SCAN gives ordered Sn<sub>0.375</sub>Si<sub>0.125</sub>Ge<sub>0.5</sub> [Cm, #8] a DOS within ~0.2 eV of E<sub>F</sub> of 0.087 states/eV per atom.